Within r2SCAN ΔSCF on r2SCAN+rVV10 geometries, a surface Zr atom (bonded to 6 O, and to Cl of the adsorbate; 1.6 Å below the adsorbate-free surface's top heavy atom) beside reacted Cl2 (split into Cl (on Zr) and ClHO (with OH from the slab, on Zr)) on hydroxylated monoclinic ZrO2(-111), with 4.5 bridging OH per nm² (coverage 0.75 per nm²) (remark: its lab check passed, but had no case like this; other products may be lower; less sure for a transition metal in a compound) is found to have a ΔE_B(Zr 3d5/2) relative to the substrate line of -0.30 eV, a Zr 3d5/2 CLS in the initial-state approximation, relative to the substrate peak of -0.38 eV and a Zr 3d5/2 final-state shift vs. the substrate line of 0.08 eV.